First-principles data

Within DFT (r2SCAN), BaCuP [P-6m2] is found to have a vibrational free energy (50 K) of 27 meV/atom, a vibrational free energy (100 K) of 22 meV/atom, a vibrational free energy (200 K) of 0.0 meV/atom, a vibrational free energy (298 K) of -33 meV/atom, a vibrational free energy (600 K) of -178 meV/atom and a vibrational free energy (1000 K) of -430 meV/atom.
CrEuO$_6$Te [P$\bar{3}$1c, #163] was studied in DFT (r2SCAN), where its vibrational free energy (50 K) equals 69 meV/atom, its vibrational free energy (100 K) equals 68 meV/atom, its vibrational free energy (200 K) equals 59 meV/atom, its vibrational free energy (298 K) equals 44 meV/atom, its vibrational free energy (600 K) equals -40 meV/atom and its vibrational free energy (1000 K) equals -205 meV/atom.
Within r2SCAN+rVV10, Ca2SnI6 [P-31m] is found to have a vibrational free energy (50 K) of 15 meV/atom, a vibrational free energy (100 K) of 5 meV/atom, a vibrational free energy (200 K) of -29 meV/atom, a vibrational free energy (298 K) of -74 meV/atom, a vibrational free energy (600 K) of -260 meV/atom and a vibrational free energy (1000 K) of -565 meV/atom.
Within r2SCAN+U, AlF$_6$GaV [P312, #149] is found to have a vibrational free energy (50 K) of 54 meV/atom, a vibrational free energy (100 K) of 51 meV/atom, a vibrational free energy (200 K) of 37 meV/atom, a vibrational free energy (298 K) of 15 meV/atom, a vibrational free energy (600 K) of -90 meV/atom and a vibrational free energy (1000 K) of -287 meV/atom.
BaF$_7$Sb [P$\bar{1}$, #2] was studied in DFT (r2SCAN), where its vibrational free energy (50 K) equals 50 meV/atom, its vibrational free energy (100 K) equals 47 meV/atom, its vibrational free energy (200 K) equals 31 meV/atom, its vibrational free energy (298 K) equals 7 meV/atom, its vibrational free energy (600 K) equals -107 meV/atom and its vibrational free energy (1000 K) equals -315 meV/atom.
Within r2SCAN+rVV10, α-HgI$_2$ [P4$_2$/nmc, #137] is found to have a vibrational free energy (50 K) of 9 meV/atom, a vibrational free energy (100 K) of -5 meV/atom, a vibrational free energy (200 K) of -47 meV/atom, a vibrational free energy (298 K) of -102 meV/atom, a vibrational free energy (600 K) of -314 meV/atom and a vibrational free energy (1000 K) of -656 meV/atom.
Within DFT (r2SCAN), AlB$_2$LiO$_5$ [C2/c, #15] is found to have a vibrational free energy (50 K) of 111 meV/atom, a vibrational free energy (100 K) of 110 meV/atom, a vibrational free energy (200 K) of 103 meV/atom, a vibrational free energy (298 K) of 92 meV/atom, a vibrational free energy (600 K) of 29 meV/atom and a vibrational free energy (1000 K) of -103 meV/atom.
Within DFT (r2SCAN), stannite Cu$_2$MnSe$_4$Sn is found to have a vibrational free energy (50 K) of 25 meV/atom, a vibrational free energy (100 K) of 19 meV/atom, a vibrational free energy (200 K) of -4 meV/atom, a vibrational free energy (298 K) of -40 meV/atom, a vibrational free energy (600 K) of -191 meV/atom and a vibrational free energy (1000 K) of -451 meV/atom.